{"compound": "hydroxylated monoclinic HfO2 (-111) facet with 2.3 terminal OH and 2.3 μ-OH groups per nm²", "system": "surface O atom (bonded to 2 H and Hf; 0.2 Å above the adsorbate-free surface's top heavy atom) beside intact adsorbed TiI4, adsorbed at a surface density of 0.76 × 10¹⁴ per cm²", "method": "r2SCAN ΔSCF on r2SCAN+rVV10 geometries", "remark": "its lab check passed, but had no case like this; a bond of the surface opens", "O 1s core-level binding energy (CLBE, from the surface's pre-adsorption vacuum level, aligned to one measured peak) [eV]": 539.23, "O 1s core-level shift with respect to the substrate line [eV]": 4.03, "initial-state contribution to the O 1s core-level shift relative to the substrate peak [eV]": 2.24, "screening component of the substrate-referenced oxygen 1s binding-energy shift [eV]": 1.79}